Calculated properties

Compound; Space group; System; Method; Remark; Result
tetragonal AlB4N5; No. 119; biaxially strained by -1.5% in the (100) plane, cell otherwise fixed; LAK; -; "orientationally averaged effective hole mass (harmonic average) 0.943 m_e; E(ε) − E(0) 9.467 meV per atom; mean biaxial stress (tension positive) -14.59 GPa"
monoclinic C2H8CaN2O4Te2; No. 14; at 8 GPa; HLE16; -; orientationally averaged effective hole mass (harmonic average) 1.953 m_e
rhombohedral RbKSrCr2O8; No. 160; biaxially strained by +1.5% in the (0001) plane; HLE16; doubtful; orientationally averaged effective hole mass (harmonic average) 4.578 m_e
orthorhombic Al5Sb3Te3; No. 25; -; r2SCAN meta-GGA; -; orientationally averaged effective hole mass (harmonic average) 0.732 m_e